Compound & Method & Remark & Reaction energy at infinite separation of the adsorbed species [eV] \\
\hline
I-elimination step SiI$_3$N(C(CH$_3$)(NCH$_3$))(CH$_3$)(ad) → SiI$_2$N(C(CH$_3$)(NCH$_3$))(CH$_3$)(ad) + I(ad) on the Co/Si termination of CoSi(100) & RPBE//rev-vdW-DF2 & not checked against measurements; a lower, chelated state may have been missed & -1.82 \\
surface reaction Rh(CH$_2$CHCH$_2$)(CO)$_2$* → Rh(CH$_2$CCH$_2$)(CO)$_2$* + H* on the Si-terminated MnP-type RhSi(011) surface (axes b < a < c) & rev-vdW-DF2 & this method puts whole depositions too far uphill & -0.11 \\